DFT results

formula  system  method  remark  result
non-crystalline In–Ga–Zn oxide with [In]:[Ga]:[Zn] = 2:1:2  O atom (bonded to 1 In and 3 Zn; 2.89 Å from the defect) at interstitial H (charge +1; as a hydroxyl; nearest metals In at 2.6 Å, In at 2.7 Å, Zn at 2.7 Å, Zn at 2.8 Å and Zn at 3.0 Å)  HSE06 on r2SCAN geometries  such values missed their lab check; a learned potential made the glass  quadrupole coupling C_Q of ¹⁷O 1.52 MHz
amorphous InGaZnO4 (cooled at 270 K/ps)  O atom (bonded to 2 In and 2 Zn; 3.13 Å from the defect) at interstitial H (charge +1; as a hydroxyl; nearest metals Zn at 2.4 Å, Zn at 2.6 Å, In at 2.7 Å, Ga at 3.0 Å and In at 3.0 Å)  r2SCAN  such values missed their lab check; a learned potential made the glass; includes a lasting rearrangement of the glass  quadrupole coupling C_Q of ¹⁷O 2.78 MHz; field-gradient asymmetry η 0.58
non-crystalline In–Ga–Zn oxide with [In]:[Ga]:[Zn] = 1:3:2  O atom (bonded to 2 Ga and 1 Zn; 3.84 Å from the defect) at an O vacancy holding two H (charge +2; as one H on metal and a hydroxyl; the missing O was bonded to 1 In, 1 Ga and 2 Zn; nearest metals Ga at 1.7 Å, Zn at 2.1 Å, Zn at 2.3 Å, In at 2.8 Å and Ga at 3.5 Å)  HSE06 on r2SCAN geometries  such values missed their lab check; a learned potential made the glass  quadrupole coupling C_Q of ¹⁷O 5.63 MHz
non-crystalline In–Ga–Zn oxide with [In]:[Ga]:[Zn] = 5:1:6  O atom (bonded to 4 In; 2.62 Å from the defect) at an O vacancy (charge 0; the missing O was bonded to 4 In; nearest metals In at 1.5 Å, In at 2.1 Å, In at 2.2 Å, In at 2.6 Å and Zn at 3.7 Å)  r2SCAN  such values missed their lab check; a learned potential made the glass  quadrupole coupling C_Q of ¹⁷O 2.93 MHz; field-gradient asymmetry η 0.78